1. atomic F adsorbed on Ir(111) precovered with 7.8 O per nm², 1.03 nm² cell: rev-vdW-DF2 net adsorbate charge (Bader partitioning of the electron density) -0.55 e, adsorption-induced work function change 0.38 eV, highest harmonic wavenumber of the adsorbate 507 cm^-1
2. B-doped layered hexagonal AlN (16.7% of cation sites, layers held flat), -2% biaxial strain relative to the wurtzite phase's (0001) plane, one Al₄₀B₈N₄₈ SQS cell: LDA (remark: not checked against measurements) film energy relative to the wurtzite-type film 453.5 meV per formula unit